- Al1 N1, Si incorporated on the N sublattice (SiN), charge 0, spin 1/2, about C1 symmetry, nucleus: Al with 4 N at 1.87 to 1.90 Å, 4.84 Å from the atom with the most spin, mean of 2 alike: HSE06 (remark: rough, as it's sensitive to the k-mesh; the isotropic part lacks core polarization) smallest-magnitude principal component of A(²⁷Al) 3.36 MHz, intermediate-magnitude principal value of the ²⁷Al hyperfine tensor 3.39 MHz, ²⁷Al principal hyperfine constant A$_{ii}$ (largest in magnitude) 8.60 MHz
- alpha-Al$_2$O$_3$ (#167), O self-interstitial neighboring C incorporated on the Al sublattice (O$_{i}$–C$_{Al}$), charge +2, spin 1/2, about C1 symmetry, nucleus: Al with 6 O at 1.79 to 2.10 Å, 1.93 Å from the atom with the most spin: HSE06 (remark: the isotropic part lacks core polarization) smallest-magnitude principal component of A(²⁷Al) -12.2 MHz, intermediate-magnitude principal value of the ²⁷Al hyperfine tensor -15.1 MHz, ²⁷Al principal hyperfine constant A$_{ii}$ (largest in magnitude) -15.3 MHz